Computed values

- aqueous oxidation of the Si-Si bond of SiH(OH)-SiH2 in the ring SiH(OH)(SiH2)3 (a cluster model of amorphous silicon) by HO2⁻, with 3 extra water molecules treated explicitly, 1 mol L⁻¹ etchant, oxidation via a multistep mechanism: ωB97M-V/SMD//B3LYP-D4 (remark: this method missed its lab check; the change with temperature is unreliable) Gibbs energy barrier at 80 °C (largest rise from the reactants or any minimum reached first) 21.2 kJ/mol, log10 of the Eyring rate per bond in s⁻¹ (80 °C, 1 mol/L of etchant) 9.7
- aqueous cleavage of the Si-O bond of SiF2-O in the ring SiF2O(SiH2O)4 (a cluster model of SiO2) by F⁻, 3 additional explicit water molecules, 1 M etchant, associative mechanism: ωB97M-V/SMD//B3LYP-D4 (remark: this method missed its lab check; the change with temperature is unreliable) Gibbs energy barrier at 80 °C (largest rise from the reactants or any minimum reached first) 50.6 kJ/mol, log10 of the Eyring rate per bond in s⁻¹ (80 °C, 1 mol/L of etchant) 5.4
- aqueous cleavage of the Si-O bond of Si(OH)3-OH by water (helped by H3PO4), 3 additional explicit water molecules, 1 M etchant, associative mechanism: ωB97M-V/SMD//B3LYP-D4 (remark: this method missed its lab check; the change with temperature is unreliable) Gibbs energy barrier at 80 °C (largest rise from the reactants or any minimum reached first) 90.7 kJ/mol, log10 of the Eyring rate per bond in s⁻¹ (80 °C, 1 mol/L of etchant) -0.6, Gibbs energy barrier at 160 °C (largest rise from the reactants or any minimum reached first) 108.3 kJ/mol, log10 of the Eyring rate per bond in s⁻¹ (160 °C, 1 mol/L of etchant) -0.1
- the aqueous cleavage of the Mo-O bond of MoO2(OH)-OMoO2OH (a cluster model of MoO3) by H2PO4⁻, 3 further explicit waters, etchant at 1 mol/L, a path on which the metal first binds the new group: ωB97M-V/SMD//B3LYP-D4 (remark: this method missed its lab check; the change with temperature is unreliable; the vibrations don't confirm a saddle; the metal has fewer neighbors than in many solids, so may react far more easily than its film; the metal may hold too few waters; ωB97M-V's barriers on metals are below measured ones; forms with a further bridge, which can be much lower, were left out) Gibbs energy barrier at 80 °C (largest rise from the reactants or any minimum reached first) 35.4 kJ/mol, log10 of the Eyring rate per bond in s⁻¹ (80 °C, 1 mol/L of etchant) 7.6, Gibbs energy barrier at 160 °C (largest rise from the reactants or any minimum reached first) 36.4 kJ/mol, log10 of the Eyring rate per bond in s⁻¹ (160 °C, 1 mol/L of etchant) 8.6
- reaction of the HF$_2$⁻ anion with SiF$_3$–OSi(OSiH$_3$)$_3$ (model compound for SiO$_2$) that cleaves the Si–O linkage in water, 3 additional explicit water molecules, 1 M etchant, associative mechanism: ωB97M-V/SMD//B3LYP-D4 (remark: this method missed its lab check; the change with temperature is unreliable; rough, as its top isn't a saddle) Gibbs energy barrier at 80 °C (largest rise from the reactants or any minimum reached first) 34.8 kJ/mol, log10 of the Eyring rate per bond in s⁻¹ (80 °C, 1 mol/L of etchant) 7.7
- the aqueous cleavage of the Sn-O bond of Sn(OH)3-OIn(OH)2(H2O) (a cluster model of an oxide of In, Ga, Zn or Sn, such as IGZO or ITO) by HF, 3 further explicit waters, etchant at 1 mol/L, a path on which the metal first binds the new group: ωB97M-V/SMD//B3LYP-D4 (remark: this method missed its lab check; the change with temperature is unreliable; the metal has fewer neighbors than in many solids, so may react far more easily than its film; the metal may hold too few waters; ωB97M-V's barriers on metals are below measured ones; forms with a further bridge, which can be much lower, were left out) Gibbs energy barrier at 80 °C (largest rise from the reactants or any minimum reached first) 53.5 kJ/mol, log10 of the Eyring rate per bond in s⁻¹ (80 °C, 1 mol/L of etchant) 4.9
- aqueous cleavage of the Si-O bond of SiF3-OB(OH)3⁻ (a cluster model of borosilicate glass) by HF with H3O⁺, 3 extra explicit H2O, [preassociated etchant] = 1 M, associative mechanism: ωB97M-V/SMD//B3LYP-D4 (remark: this method missed its lab check; the change with temperature is unreliable) Gibbs energy barrier at 80 °C (largest rise from the reactants or any minimum reached first) 25.7 kJ/mol, log10 of the Eyring rate per bond in s⁻¹ (80 °C, 1 mol/L of preassociated etchant) 9.1
- reaction of the OH⁻ anion with Ga(OH)$_2$(H$_2$O)–PH$_2$ (model compound for GaP) that cleaves the Ga–P linkage in water, no further explicit waters, etchant at 1 mol/L, hydrolysis: ωB97M-V/SMD//B3LYP-D4 (remark: this method missed its lab check; the change with temperature is unreliable; the metal has fewer neighbors than in many solids, so may react far more easily than its film; the metal may hold too few waters; with so few waters the separated reactants lie too high, so the etchant seems too reactive; ωB97M-V's barriers on metals are below measured ones) Gibbs energy barrier at 80 °C (largest rise from the reactants or any minimum reached first) 94.6 kJ/mol, log10 of the Eyring rate per bond in s⁻¹ (80 °C, 1 mol/L of etchant) -1.1
- aqueous cleavage of the Si-N bond of Si(NH2)3-NH2 (a cluster model of silicon nitride) by water (helped by acetic acid), 3 additional explicit water molecules, 1 M etchant, associative mechanism: ωB97M-V/SMD//B3LYP-D4 (remark: this method missed its lab check; the change with temperature is unreliable; ωB97M-V's Si-N barriers are far below those from measured etch rates) Gibbs energy barrier at 80 °C (largest rise from the reactants or any minimum reached first) 36.5 kJ/mol, log10 of the Eyring rate per bond in s⁻¹ (80 °C, 1 mol/L of etchant) 7.5
- aqueous cleavage of the Si-O bond of Si(OSi(OH)3)F2-OSi(OH)3 (a cluster model of SiO2) by HF, 3 additional explicit water molecules, 1 M etchant, associative mechanism: ωB97M-V/SMD//B3LYP-D4 (remark: this method missed its lab check; the change with temperature is unreliable) Gibbs energy barrier at 80 °C (largest rise from the reactants or any minimum reached first) 47.9 kJ/mol, log10 of the Eyring rate per bond in s⁻¹ (80 °C, 1 mol/L of etchant) 5.8
- the aqueous cleavage of the Si-Si bond of SiH(OH)-SiH2 in the ring SiH(OH)(SiH2)4 (a cluster model of amorphous silicon) by water, 3 further explicit waters, in pure water, direct path with no adduct: ωB97M-V/SMD//B3LYP-D4 (remark: this method missed its lab check; the change with temperature is unreliable) Gibbs energy barrier at 80 °C (largest rise from the reactants or any minimum reached first) 95.3 kJ/mol, log10 of the Eyring rate per bond in s⁻¹ (80 °C, in pure water) -1.2, Gibbs energy barrier at 160 °C (largest rise from the reactants or any minimum reached first) 109.8 kJ/mol, log10 of the Eyring rate per bond in s⁻¹ (160 °C, in pure water) -0.3
- reaction SiF$_3$-SiH$_3$ + OH⁻ (Si-Si cleavage, aqueous, Si cluster model), 3 additional explicit water molecules, 1 M etchant, associative mechanism: ωB97M-V/SMD//B3LYP-D4 (remark: this method missed its lab check; the change with temperature is unreliable) Gibbs energy barrier at 80 °C (largest rise from the reactants or any minimum reached first) 72.5 kJ/mol, log10 of the Eyring rate per bond in s⁻¹ (80 °C, 1 mol/L of etchant) 2.1
- aqueous cleavage of the Si-O bond of Si(OSi(OH)3)(OH)2-OSi(OH)3 (a cluster model of SiO2) by acid hydrolysis with H3O⁺, 3 additional explicit water molecules, 1 M etchant, associative mechanism: ωB97M-V/SMD//B3LYP-D4 (remark: this method missed its lab check; the change with temperature is unreliable; probably too high, as the hydronium must stay beside the bond) Gibbs energy barrier at 80 °C (largest rise from the reactants or any minimum reached first) 94.8 kJ/mol, log10 of the Eyring rate per bond in s⁻¹ (80 °C, 1 mol/L of etchant) -1.2, Gibbs energy barrier at 160 °C (largest rise from the reactants or any minimum reached first) 112.0 kJ/mol, log10 of the Eyring rate per bond in s⁻¹ (160 °C, 1 mol/L of etchant) -0.6
- the aqueous cleavage of the Al-Sb bond of Al(OH)2(H2O)-SbH2 (a cluster model of AlSb) by HCl, 3 further explicit waters, etchant at 1 mol/L, its parts already together, a path on which the metal first binds the new group: ωB97M-V/SMD//B3LYP-D4 (remark: this method missed its lab check; the change with temperature is unreliable; the metal has fewer neighbors than in many solids, so may react far more easily than its film; the metal may hold too few waters; ωB97M-V's barriers on metals are below measured ones) Gibbs energy barrier at 80 °C (largest rise from the reactants or any minimum reached first) 33.6 kJ/mol, log10 of the Eyring rate per bond in s⁻¹ (80 °C, 1 mol/L of preassociated etchant) 7.9
- reaction of the H$_2$PO$_4$⁻ anion with Si(OSiH$_3$)F$_2$–OSiH$_3$ (model compound for SiO$_2$) that cleaves the Si–O linkage in water, 3 additional explicit water molecules, 1 M etchant, associative mechanism: ωB97M-V/SMD//B3LYP-D4 (remark: this method missed its lab check; the change with temperature is unreliable) Gibbs energy barrier at 80 °C (largest rise from the reactants or any minimum reached first) 50.3 kJ/mol, log10 of the Eyring rate per bond in s⁻¹ (80 °C, 1 mol/L of etchant) 5.4, Gibbs energy barrier at 160 °C (largest rise from the reactants or any minimum reached first) 67.4 kJ/mol, log10 of the Eyring rate per bond in s⁻¹ (160 °C, 1 mol/L of etchant) 4.8
- aqueous oxidation of the Si-B bond of SiH2(OH)-BH3⁻ (a cluster model of boron-doped silicon) by H2O2, concerted oxidation with 3 additional explicit waters, etchant concentration 1 mol L⁻¹: ωB97M-V/SMD//B3LYP-D4 (remark: this method missed its lab check; the change with temperature is unreliable; B3LYP-D4 and ωB97M-V disagree, so the saddle may be misplaced; probably too high, as this functional overestimates saddles with a long O-O bond) Gibbs energy barrier at 80 °C (largest rise from the reactants or any minimum reached first) 153.8 kJ/mol, log10 of the Eyring rate per bond in s⁻¹ (80 °C, 1 mol/L of etchant) -9.9
- aqueous-phase scission of the indium–phosphorus bond in In(OH)$_2$(H$_2$O)-PH$_2$ (a molecular model for InP) by HCl, route starting with metal binding of the new group, in 1 M pre-associated etchant with 3 extra explicit solvent waters: ωB97M-V/SMD//B3LYP-D4 (remark: this method missed its lab check; the change with temperature is unreliable; the metal has fewer neighbors than in many solids, so may react far more easily than its film; the metal may hold too few waters; ωB97M-V's barriers on metals are below measured ones) Gibbs energy barrier at 80 °C (largest rise from the reactants or any minimum reached first) 95.3 kJ/mol, log10 of the Eyring rate per bond in s⁻¹ (80 °C, 1 mol/L of preassociated etchant) -1.2
- breaking of the Al-O bond by HCl(aq) in aluminum silicate modeled as the cluster Al(OH)$_2$(H$_2$O)-OSi(OH)$_3$, route starting with metal binding of the new group, in 1 M pre-associated etchant with 3 extra explicit solvent waters: ωB97M-V/SMD//B3LYP-D4 (remark: this method missed its lab check; the change with temperature is unreliable; the metal has fewer neighbors than in many solids, so may react far more easily than its film; the metal may hold too few waters; ωB97M-V's barriers on metals are below measured ones; forms with a further bridge, which can be much lower, were left out) Gibbs energy barrier at 80 °C (largest rise from the reactants or any minimum reached first) 44.1 kJ/mol, log10 of the Eyring rate per bond in s⁻¹ (80 °C, 1 mol/L of preassociated etchant) 6.3
- the aqueous cleavage of the Si-Si bond of Si(SiH3)F2-SiH3 (a cluster model of silicon) by HF with acetic acid, 3 further explicit waters, etchant at 1 mol/L, its parts already together, associative path: ωB97M-V/SMD//B3LYP-D4 (remark: this method missed its lab check; the change with temperature is unreliable; rough, as its top isn't a saddle; B3LYP-D4 and ωB97M-V disagree, so the saddle may be misplaced) Gibbs energy barrier at 80 °C (largest rise from the reactants or any minimum reached first) 83.4 kJ/mol, log10 of the Eyring rate per bond in s⁻¹ (80 °C, 1 mol/L of preassociated etchant) 0.5
- wet-etch step in which HF and H$_3$O⁺ in water jointly break the Si-Ge bond of the SiGe cluster model Si(GeH$_3$)(OH)$_2$-GeH$_3$, 3 extra explicit H2O, [preassociated etchant] = 1 M, associative mechanism: ωB97M-V/SMD//B3LYP-D4 (remark: this method missed its lab check; the change with temperature is unreliable; ωB97M-V's barriers for Ge and SiGe are far above those from measured etch rates) Gibbs energy barrier at 80 °C (largest rise from the reactants or any minimum reached first) 80.7 kJ/mol, log10 of the Eyring rate per bond in s⁻¹ (80 °C, 1 mol/L of preassociated etchant) 0.9
- attack by H$_2$O$_2$, with retention of its O–O bond, that ruptures the Y–O bond of an Y(OH)$_2$(H$_2$O)-OY(OH)$_2$(H$_2$O) cluster representing Y$_2$O$_3$ in aqueous medium, pathway with the entering group first bound to the metal, at 1 M etchant with 3 more explicit waters: ωB97M-V/SMD//B3LYP-D4 (remark: this method missed its lab check; the change with temperature is unreliable; the metal has fewer neighbors than in many solids, so may react far more easily than its film; the metal may hold too few waters; ωB97M-V's barriers on metals are below measured ones; forms with a further bridge, which can be much lower, were left out) Gibbs energy barrier at 80 °C (largest rise from the reactants or any minimum reached first) 53.3 kJ/mol, log10 of the Eyring rate per bond in s⁻¹ (80 °C, 1 mol/L of etchant) 5.0
- B–O bond cleavage in the borosilicate glass cluster model [B(OH)F$_2$-OSiH$_3$]⁻ by OH⁻ in aqueous solution, 3 additional explicit water molecules, 1 M etchant, dissociative pathway: ωB97M-V/SMD//B3LYP-D4 (remark: this method missed its lab check; the change with temperature is unreliable; continuum solvation is poor at so high a charge) Gibbs energy barrier at 80 °C (largest rise from the reactants or any minimum reached first) 103.0 kJ/mol, log10 of the Eyring rate per bond in s⁻¹ (80 °C, 1 mol/L of etchant) -2.4
- aqueous-phase scission of the silicon–nitrogen bond in Si(CH$_3$)$_2$(NH$_2$)-NHSiH$_3$ (a molecular model for SiCN) by H$_3$PO$_4$, 3 additional explicit water molecules, 1 M etchant, associative mechanism: ωB97M-V/SMD//B3LYP-D4 (remark: this method missed its lab check; the change with temperature is unreliable; ωB97M-V's Si-N barriers are far below those from measured etch rates) Gibbs energy barrier at 80 °C (largest rise from the reactants or any minimum reached first) 29.3 kJ/mol, log10 of the Eyring rate per bond in s⁻¹ (80 °C, 1 mol/L of etchant) 8.5, Gibbs energy barrier at 160 °C (largest rise from the reactants or any minimum reached first) 41.9 kJ/mol, log10 of the Eyring rate per bond in s⁻¹ (160 °C, 1 mol/L of etchant) 7.9
- the aqueous cleavage of the Y-O bond of YF2(H2O)-OY(OH)2(H2O) (a cluster model of Y2O3) by H2O2 (keeping its O-O bond), 3 further explicit waters, etchant at 1 mol/L, a path on which the metal first binds the new group: ωB97M-V/SMD//B3LYP-D4 (remark: this method missed its lab check; the change with temperature is unreliable; the metal has fewer neighbors than in many solids, so may react far more easily than its film; the metal may hold too few waters; ωB97M-V's barriers on metals are below measured ones; forms with a further bridge, which can be much lower, were left out) Gibbs energy barrier at 80 °C (largest rise from the reactants or any minimum reached first) 44.5 kJ/mol, log10 of the Eyring rate per bond in s⁻¹ (80 °C, 1 mol/L of etchant) 6.3
- aqueous cleavage of the Si-O bond of Si(OH)2-O in the ring Si(OH)2O(SiH2O)2 (a cluster model of strained SiO2) by F⁻, 3 additional explicit water molecules, 1 M etchant, associative mechanism: ωB97M-V/SMD//B3LYP-D4 (remark: this method missed its lab check; the change with temperature is unreliable) Gibbs energy barrier at 80 °C (largest rise from the reactants or any minimum reached first) 55.6 kJ/mol, log10 of the Eyring rate per bond in s⁻¹ (80 °C, 1 mol/L of etchant) 4.7
- the aqueous cleavage of the Si-N bond of Si(NH2)2(OH)-NHSiH3 (a cluster model of silicon nitride) by NH2O⁻, 3 further explicit waters, etchant at 1 mol/L, associative path: ωB97M-V/SMD//B3LYP-D4 (remark: this method missed its lab check; the change with temperature is unreliable; ωB97M-V's Si-N barriers are far below those from measured etch rates) Gibbs energy barrier at 80 °C (largest rise from the reactants or any minimum reached first) 61.5 kJ/mol, log10 of the Eyring rate per bond in s⁻¹ (80 °C, 1 mol/L of etchant) 3.8
- the aqueous cleavage of the Si-Cl bond of Si(OSiH3)3-Cl (a cluster model of SiO2 with leftover Cl) by OH⁻, 3 further explicit waters, etchant at 1 mol/L, direct path with no adduct: ωB97M-V/SMD//B3LYP-D4 (remark: this method missed its lab check; the change with temperature is unreliable) Gibbs energy barrier at 80 °C (largest rise from the reactants or any minimum reached first) 56.8 kJ/mol, log10 of the Eyring rate per bond in s⁻¹ (80 °C, 1 mol/L of etchant) 4.5
- aqueous cleavage of the Ti-N bond of Ti(OOH)(OH)2-NHTi(OH)3 (a cluster model of titanium nitride in peroxide) by water, hydrolyzed in pure water, 3 more waters included explicitly: ωB97M-V/SMD//B3LYP-D4 (remark: this method missed its lab check; the change with temperature is unreliable; the metal has fewer neighbors than in many solids, so may react far more easily than its film; the metal may hold too few waters; ωB97M-V's barriers on metals are below measured ones; forms with a further bridge, which can be much lower, were left out) Gibbs energy barrier at 80 °C (largest rise from the reactants or any minimum reached first) 23.7 kJ/mol, log10 of the Eyring rate per bond in s⁻¹ (80 °C, in pure water) 9.4, Gibbs energy barrier at 160 °C (largest rise from the reactants or any minimum reached first) 33.5 kJ/mol, log10 of the Eyring rate per bond in s⁻¹ (160 °C, in pure water) 8.9
- breaking of the Hf-O bond by HF(aq) in hafnium silicate modeled as the cluster HfF$_3$-OSi(OH)$_3$, pathway with the entering group first bound to the metal, at 1 M etchant with 3 more explicit waters: ωB97M-V/SMD//B3LYP-D4 (remark: this method missed its lab check; the change with temperature is unreliable; the metal has fewer neighbors than in many solids, so may react far more easily than its film; the metal may hold too few waters; ωB97M-V's barriers on metals are below measured ones; forms with a further bridge, which can be much lower, were left out) Gibbs energy barrier at 80 °C (largest rise from the reactants or any minimum reached first) 36.0 kJ/mol, log10 of the Eyring rate per bond in s⁻¹ (80 °C, 1 mol/L of etchant) 7.5
- the aqueous cleavage of the Al-O bond of Al(OH)F(H2O)-OAl(OH)2(H2O) (a cluster model of Al2O3) by HCl, 3 further explicit waters, etchant at 1 mol/L, its parts already together, a path on which the metal first binds the new group: ωB97M-V/SMD//B3LYP-D4 (remark: this method missed its lab check; the change with temperature is unreliable; the metal has fewer neighbors than in many solids, so may react far more easily than its film; the metal may hold too few waters; ωB97M-V's barriers on metals are below measured ones; forms with a further bridge, which can be much lower, were left out) Gibbs energy barrier at 80 °C (largest rise from the reactants or any minimum reached first) 74.7 kJ/mol, log10 of the Eyring rate per bond in s⁻¹ (80 °C, 1 mol/L of preassociated etchant) 1.8
- aqueous-phase scission of the silicon–oxygen bond in Si(OH)$_3$-OSiF$_3$ (a molecular model for SiO$_2$) by HF, 3 additional explicit water molecules, 1 M etchant, associative mechanism: ωB97M-V/SMD//B3LYP-D4 (remark: this method missed its lab check; the change with temperature is unreliable) Gibbs energy barrier at 80 °C (largest rise from the reactants or any minimum reached first) 51.9 kJ/mol, log10 of the Eyring rate per bond in s⁻¹ (80 °C, 1 mol/L of etchant) 5.2
- aqueous-phase reaction in which H$_2$O$_2$ oxidizes the Si-H bond of a Si(GeH$_3$)F$_2$-H cluster used to model SiGe, with 3 extra water molecules treated explicitly, 1 mol L⁻¹ etchant, oxidation via a multistep mechanism: ωB97M-V/SMD//B3LYP-D4 (remark: this method missed its lab check; the change with temperature is unreliable; probably too high, as this functional overestimates saddles with a long O-O bond) Gibbs energy barrier at 80 °C (largest rise from the reactants or any minimum reached first) 106.3 kJ/mol, log10 of the Eyring rate per bond in s⁻¹ (80 °C, 1 mol/L of etchant) -2.8